Simulation summary

With r2SCAN meta-GGA, we obtain for LaMg$_{2}$H$_{7}$ (P4$_{1}$2$_{1}$2) a dominant Raman mode frequency of 615 cm⁻¹, an area fraction of the most intense Raman line in per cent of 19, a differential Raman cross section per unit volume of the strongest line of 230 ×10⁻⁹ per cm per sr, a Raman scattering efficiency integrated over the whole spectrum of 1200 ×10⁻⁹ per cm per sr and an average ion-clamped dielectric constant of 5.47.
With r2SCAN meta-GGA, we obtain for Ca3ZnAl4O10 (Pca21) a dominant Raman mode frequency of 593 cm⁻¹, an area fraction of the most intense Raman line in per cent of 12, a differential Raman cross section per unit volume of the strongest line of 9.7 ×10⁻⁹ per cm per sr, a Raman scattering efficiency integrated over the whole spectrum of 77 ×10⁻⁹ per cm per sr and an average ion-clamped dielectric constant of 2.95.
With r2SCAN meta-GGA, we obtain for ordered CuBSe$_{0.5}$S$_{1.5}$ (C2) a dominant Raman mode frequency of 352 cm⁻¹, an area fraction of the most intense Raman line in per cent of 12, a differential Raman cross section per unit volume of the strongest line of 360 ×10⁻⁹ per cm per sr, a Raman scattering efficiency integrated over the whole spectrum of 3000 ×10⁻⁹ per cm per sr and an average ion-clamped dielectric constant of 8.08.
With r2SCAN+rVV10 and r2SCAN, we obtain for Ba$_{2}$MgSbAs (Cmc2$_{1}$) a dominant Raman mode frequency of 70 cm⁻¹, an area fraction of the most intense Raman line in per cent of 21, a differential Raman cross section per unit volume of the strongest line of 940 ×10⁻⁹ per cm per sr, a Raman scattering efficiency integrated over the whole spectrum of 4400 ×10⁻⁹ per cm per sr and an average ion-clamped dielectric constant of 8.43.
With r2SCAN+rVV10 and r2SCAN, we obtain for CHKN$_{2}$ (P2$_{1}$2$_{1}$2$_{1}$) a dominant Raman mode frequency of 78 cm⁻¹, an area fraction of the most intense Raman line in per cent of 14, a differential Raman cross section per unit volume of the strongest line of 160 ×10⁻⁹ per cm per sr, a Raman scattering efficiency integrated over the whole spectrum of 1100 ×10⁻⁹ per cm per sr and an average ion-clamped dielectric constant of 2.54.
Calculations on RuSbS (P21/c) with r2SCAN meta-GGA yield a dominant Raman mode frequency of 299 cm⁻¹, an area fraction of the most intense Raman line in per cent of 25, a differential Raman cross section per unit volume of the strongest line of 8800 ×10⁻⁹ per cm per sr, a Raman scattering efficiency integrated over the whole spectrum of 35000 ×10⁻⁹ per cm per sr and an average ion-clamped dielectric constant of 18.29.
Calculations on InPS4 (I-4) with r2SCAN meta-GGA yield a dominant Raman mode frequency of 265 cm⁻¹, an area fraction of the most intense Raman line in per cent of 50, a differential Raman cross section per unit volume of the strongest line of 2000 ×10⁻⁹ per cm per sr, a Raman scattering efficiency integrated over the whole spectrum of 3900 ×10⁻⁹ per cm per sr and an average ion-clamped dielectric constant of 5.11.
With r2SCAN meta-GGA, we obtain for CaSeO$_{3}$ (P2$_{1}$/c) a dominant Raman mode frequency of 813 cm⁻¹, an area fraction of the most intense Raman line in per cent of 42, a differential Raman cross section per unit volume of the strongest line of 300 ×10⁻⁹ per cm per sr, a Raman scattering efficiency integrated over the whole spectrum of 700 ×10⁻⁹ per cm per sr and an average ion-clamped dielectric constant of 3.28.